DFT results

Crystal	System	Theory	Remark	Relative energy (polar Pca2_1 phase = 0) [meV per formula unit]
antipolar orthorhombic (Pbca) HfO2 with Y on 6.25% of the cation sites and compensating vacancies on 1.56% of the O sites, with the dopants filling adjacent cation planes in turn, normal to the polar phase's b axis	σ = 0, Hf30Y2O63 supercell	DFT-LDA	not checked against measurements	-15.6